Calculated properties

- model structure 3 for the SiO₂-on-Si(001) system, Si atom (bonded to 1 O at 1.64 Å and 3 Si at 2.33 to 2.35 Å; 2.9 Å from the defect's centre; 2.4 Å into the Si from the interface) at a regular Si-Si bond with added F (charge -1; 0.4 Å into the Si from the interface) in a stack: r²SCAN ΔSCF on HSE06 geometries (remark: atoms' shifts narrowly missed their lab check; one small model of the interface; the passivant doesn't stay bonded at the defect; the named bond stays whole, and another breaks; the frozen core made Si's shifts 12% too large in test molecules) binding-energy shift of the Si 2p photoemission line from its mean position in the defect-free Si interior 0.22 eV